ScAl3B2N6 (P3m1) (at 10 GPa) was studied in r²SCAN, where its calculated band gap equals 2.48 eV.
Na₂MnF₆ (P-31m, trigonal) ((10-10)-layered antiferromagnetic order) was studied in r2SCANh, where its calculated band gap equals 4.82 eV.
TeAsI (C2, monoclinic) was studied in LAK, where its calculated band gap equals 0.72 eV.
Sc₃TeS₂ (P-3m1, trigonal) (P = 3 GPa) was studied in HSE06+D3(BJ), where its calculated band gap equals 0.00 eV.
Nb15In (Pm-3m) was studied in OFR2, where its calculated band gap equals 0.00 eV.
PuOF (P4/nmm, tetragonal) was studied in HSE06 (remark: doubtful), where its calculated band gap equals 2.09 eV.
Within HSE06, Ba₂GeS₃ (C2/c, monoclinic) (with the lattice vectors of Sr₂GeS₃) is found to have a calculated band gap of 2.23 eV.
WSi₃C₄ (R3m, rhombohedral) was studied in HSE06, where its calculated band gap equals 0.00 eV.
V₄Rh₄As₃P (Pm, monoclinic) (with the lattice vectors of Nb₄Rh₄As₃P) was studied in HSE06, where its calculated band gap equals 0.00 eV.
Cs₃Ag₂I (P4/mmm, tetragonal) (-1.5% [100] uniaxial strain) was studied in vdW-DF-cx, where its calculated band gap equals 0.43 eV.
Mg₃Ni₂PdGa₃ (P-6, hexagonal) was studied in PBEsol, where its calculated band gap equals 0.00 eV.
Ti5Fe (C2/m) was studied in PBEsol, where its calculated band gap equals 0.00 eV.
Within PBEsol+DMFT, Cu₆TiWSe₈ (F-43m, cubic) is found to have a calculated band gap of 0.85 eV.
IrB (Cmcm, orthorhombic) was studied in PBEsol, where its calculated band gap equals 0.00 eV.
Within optB88-vdW, Ba₂LiAg₃Sn₄ (P-4m2, tetragonal) is found to have a calculated band gap of 0.00 eV.
Within WC, RbLiH₂Br₂Cl₂ (C2, monoclinic) (+2.4% uniaxial deformation along [010], cell otherwise fixed) is found to have a calculated band gap of 4.54 eV.